First-principles data

Q: What does r²SCAN+rVV10 on rev-vdW-DF2 geometries give for an ordered monolayer of the thiol C18H38S (R-SH → RS* + H*, R = octadecyl, H* on a surface anion) on clean α-Al2O3(0001) surface (packing density 3.41 molecules/nm², 2 per supercell) (remark: not checked against measurements)?
A: The SAM formation energy per molecule vs the unfunctionalized surface and gas-phase precursor (negative if exothermic) is -2.97 eV.